DFT results

| crystal | symmetry | case | theory | remark | result |
|---|---|---|---|---|---|
| PbMg3SrN4 | No. 8 | - | r²SCAN | doubtful | hole conductivity effective mass (directional harmonic mean) 1.167 m₀ |
| BeAs2 | C2/c | at 4 GPa | r²SCAN | doubtful | effective mass of electrons 0.38 m₀ |
| In2Mg2S3Te2 | No. 164 | - | r²SCAN | - | effective mass of electrons 0.32 m₀ |
| ordered WS0.75Se1.25 | No. 6 | - | rev-vdW-DF2 | - | hole conductivity effective mass (directional harmonic mean) 0.815 m₀ |
| C2H4Sb4 | P21/c | - | r2SCAN+D3(BJ) | - | mass density 4.766 g/cm^3; average nearest-neighbor distance 1.902 Å; b-axis length 16.48 Å; unit-cell edge length c 12.31 Å; lattice angle β of the conventional cell 101.9 deg; mean first-shell distance ⟨R⟩ for the Sb site 2.039 Å |
| Ta2Sr2O7 | No. 36 | biaxially strained by +3% in the (001) plane | TASK | doubtful | hole conductivity effective mass (directional harmonic mean) 1.865 m₀ |
| C4H9P7 | No. 11 | - | rVV10 | - | effective mass of electrons 1.11 m₀ |
| MgV5O12 | C2 | - | r2SCAN+D3(BJ)-ATM | doubtful: it includes the strain energy of another functional's geometry | formation enthalpy -2.63 eV atom⁻¹ |
| MoNbSiC3 | No. 156 | P3m1 ordering, 36% unlike pairs | r²SCAN | doubtful: a label or description may not fit the structure that was computed | density of states N(E) averaged over approximately EF ± 0.4 eV 0.460 states/eV per atom; energy difference ΔE with respect to the P3m1 arrangement having 14% dissimilar-atom pairs 5.839 meV/atom |
| FeIr6Cu | P4/mmm | - | r²SCAN | - | average volume per atom 13.8 Å^3/atom |
| CdZn3Se4 | P-4m2 | - | r²SCAN | - | formation enthalpy -0.82 eV atom⁻¹ |
| MnC18N5H16O4 | No. 2 | +4.5% strain along [001], no Poisson relaxation | r2SCAN+rVV10 | - | average nearest-neighbor distance 1.176 Å; shortest center-to-vertex distance in the O coordination polyhedron 1.310 Å; maximum first-shell bond length around oxygen 1.462 Å |